Calculated properties

formula & symmetry & theory & result \\
\hline
PtNiMn$_2$N & P4/mmm & r2SCAN + SOC & Mn orbital moment for magnetization along the c axis 0.013 μ_B; orbital moment per Mn atom (M ∥ a) 0.017 μ_B \\
RuFeVSi & F-43m & r2SCAN + SOC & Fe orbital moment for magnetization along the c axis 0.028 μ_B; orbital moment per Fe atom (M ∥ a) 0.028 μ_B \\
Co$_9$Nb$_2$La & R-3m & r2SCAN + SOC & La orbital moment for magnetization along the c axis -0.030 μ_B; Nb orbital moment for magnetization along the c axis 0.010 μ_B; orbital moment per La atom (M ∥ a) -0.020 μ_B; orbital moment per Nb atom (M ∥ a) 0.010 μ_B \\
Fe$_2$Ca$_3$O$_5$Cl$_2$ & I4/mmm & r2SCAN + SOC & Fe orbital moment for magnetization along the c axis 0.016 μ_B; m$_{orb}$(Fe) for M ∥ [1 −1 0] 0.017 μ_B \\
CoFeSb$_4$ & P2/m & r2SCAN + SOC & m$_{orb}$(Fe) for M ∥ [102] 0.054 μ_B; m$_{orb}$(Co) for M ∥ [102] 0.063 μ_B; Fe orbital magnetic moment (spin quantization axis along b) 0.048 μ_B \\
Ni$_9$V$_2$Ti & P4/mmm & r2SCAN + SOC & orbital moment per V atom (M ∥ a) -0.011 μ_B \\
Mn$_2$CrB$_4$ & Immm & r2SCAN + SOC & orbital moment per Mn atom (M ∥ a) 0.014 μ_B; Mn orbital magnetic moment (spin quantization axis along b) 0.015 μ_B \\
Ni$_4$Mn & I4/m & r2SCAN + SOC & Mn orbital moment for magnetization along the c axis 0.017 μ_B; orbital moment per Mn atom (M ∥ a) 0.016 μ_B \\
MnFe & Pmma & r2SCAN + SOC & Mn orbital magnetic moment (spin quantization axis along b) 0.006 μ_B; Fe orbital magnetic moment (spin quantization axis along b) 0.048 μ_B; orbital moment per Mn atom (M ∥ a) 0.006 μ_B; orbital moment per Fe atom (M ∥ a) 0.049 μ_B \\
PtIrFeNb & I-4m2 & r2SCAN + SOC & orbital moment per Ir atom (M ∥ a) 0.036 μ_B; orbital moment per Pt atom (M ∥ a) 0.016 μ_B \\
Y2CoNi3Si4 & P-4m2 & r2SCAN + SOC & Co orbital moment for magnetization along the c axis 0.047 μ_B; orbital moment per Co atom (M ∥ a) 0.044 μ_B \\
PtPdFeV & I-4m2 & r2SCAN + SOC & V orbital moment for magnetization along the c axis 0.001 μ_B; Fe orbital moment for magnetization along the c axis 0.067 μ_B; Pd orbital moment for magnetization along the c axis 0.010 μ_B; Pt orbital moment for magnetization along the c axis 0.088 μ_B; orbital moment per Fe atom (M ∥ a) 0.065 μ_B \\
Ti2V2O7 & C2/m & r2SCAN + SOC & V orbital magnetic moment (spin quantization axis along [−0.11 0 1]) -0.035 μ_B \\
HfMnCu$_2$S$_4$ & I-42m & r2SCAN + SOC & Mn orbital moment for magnetization along the c axis 0.005 μ_B; m$_{orb}$(Mn) for M ∥ [110] 0.005 μ_B \\
FeIr$_2$Si & P4/mmm & r2SCAN + SOC & Ir orbital moment for magnetization along the c axis 0.005 μ_B; Fe orbital moment for magnetization along the c axis 0.066 μ_B; orbital moment per Ir atom (M ∥ a) 0.010 μ_B; orbital moment per Fe atom (M ∥ a) 0.085 μ_B \\
Co$_7$Hf$_2$ & Fmmm & r2SCAN + SOC & Hf orbital magnetic moment (spin quantization axis along [−0.07 0 1]) -0.020 μ_B; Hf orbital magnetic moment (spin quantization axis along [1 0 0.01]) -0.030 μ_B \\
FeMnSi & P-62m & r2SCAN + SOC & Mn orbital moment for magnetization along the c axis 0.027 μ_B; Fe orbital moment for magnetization along the c axis 0.084 μ_B; orbital moment per Mn atom (M ∥ a) 0.017 μ_B; orbital moment per Fe atom (M ∥ a) 0.054 μ_B \\
CuPt$_2$Fe & Pmmm & r2SCAN + SOC & Fe orbital magnetic moment (spin quantization axis along b) 0.054 μ_B; Pt orbital magnetic moment (spin quantization axis along b) 0.067 μ_B; Fe orbital moment for magnetization along the c axis 0.074 μ_B; Pt orbital moment for magnetization along the c axis 0.075 μ_B; Cu orbital moment for magnetization along the c axis -0.005 μ_B \\
RhNi$_8$Co$_4$ & C2/m & r2SCAN + SOC & Rh orbital magnetic moment (spin quantization axis along [−0.83 0 1]) 0.064 μ_B; Rh orbital magnetic moment (spin quantization axis along [1 0 0.52]) 0.065 μ_B \\
AlNi$_5$Mn$_2$ & Fmmm & r2SCAN + SOC & Mn orbital moment for magnetization along the c axis 0.013 μ_B; Al orbital moment for magnetization along the c axis 0.002 μ_B; Mn orbital magnetic moment (spin quantization axis along b) 0.014 μ_B; Al orbital magnetic moment (spin quantization axis along b) 0.001 μ_B \\
Ga$_2$Ir$_4$FeMg & P4/mmm & r2SCAN + SOC & Fe orbital moment for magnetization along the c axis 0.085 μ_B; Ir orbital moment for magnetization along the c axis 0.026 μ_B; orbital moment per Fe atom (M ∥ a) 0.095 μ_B; orbital moment per Ir atom (M ∥ a) 0.024 μ_B \\
Co$_5$V$_4$ & I4/mmm & r2SCAN + SOC & V orbital moment for magnetization along the c axis 0.002 μ_B \\
Rh$_2$MnHf & P4/mmm & r2SCAN + SOC & Hf orbital moment for magnetization along the c axis -0.013 μ_B; Mn orbital moment for magnetization along the c axis 0.009 μ_B; Rh orbital moment for magnetization along the c axis 0.026 μ_B; orbital moment per Mn atom (M ∥ a) 0.013 μ_B; orbital moment per Rh atom (M ∥ a) 0.031 μ_B \\
FeCo5 & C2/m & r2SCAN + SOC & Fe orbital magnetic moment (spin quantization axis along [1 0 0.79]) 0.056 μ_B; Fe orbital magnetic moment (spin quantization axis along b) 0.058 μ_B \\
Fe2Ni3Pt & C2/m & r2SCAN + SOC & Pt orbital magnetic moment (spin quantization axis along b) 0.093 μ_B; Pt orbital magnetic moment (spin quantization axis along [0.31 0 1]) 0.085 μ_B \\
Fe2Ni & Immm & r2SCAN + SOC & orbital moment per Fe atom (M ∥ a) 0.047 μ_B; Fe orbital magnetic moment (spin quantization axis along b) 0.048 μ_B \\
VGaAsO & P4/nmm & r2SCAN + SOC & m$_{orb}$(V) for M ∥ [110] -0.036 μ_B \\
MnCsBr$_2$Cl & P4/mmm & r2SCAN + SOC & Mn orbital moment for magnetization along the c axis 0.015 μ_B; orbital moment per Mn atom (M ∥ a) 0.008 μ_B \\
CrZr$_2$B$_6$ & P6/mmm & r2SCAN + SOC & Cr orbital moment for magnetization along the c axis 0.000 μ_B; orbital moment per Zr atom (M ∥ a) -0.004 μ_B; orbital moment per Cr atom (M ∥ a) -0.018 μ_B \\
Co2Pt & Pnma & r2SCAN + SOC & Pt orbital magnetic moment (spin quantization axis along b) 0.095 μ_B; orbital moment per Pt atom (M ∥ a) 0.086 μ_B \\
Ir$_3$Ni$_2$Fe & C2/m & r2SCAN + SOC & Fe orbital magnetic moment (spin quantization axis along [−0.23 0 1]) 0.081 μ_B; Ni orbital magnetic moment (spin quantization axis along [−0.23 0 1]) 0.040 μ_B; Ni orbital magnetic moment (spin quantization axis along b) 0.007 μ_B \\
Ga$_2$CoFe & P4/mmm & r2SCAN + SOC & Fe orbital moment for magnetization along the c axis 0.051 μ_B; orbital moment per Fe atom (M ∥ a) 0.050 μ_B \\